With LDA (VWN), we obtain for AgTaO3 (Pm-3m, #221) a CBM effective mass of 0.32 mₑ.
With r2SCAN+D3(BJ), we obtain for C13H10N4O5 (C2, #5) (at 0.5 GPa) (remark: doubtful: the k-points may have missed a band edge, or a crossing of bands) a CBM effective mass of 3.90 mₑ.
With vdW-DF2, we obtain for NaBaCoH6 (F-43m) (+2.25% shear strain between [110] and [001]) (remark: doubtful) a CBM effective mass of 0.98 mₑ.
Calculations on Al6AsP5 (Cm, #8) (+1% uniaxial strain along [001]) with PBEsol yield a CBM effective mass of 0.32 mₑ.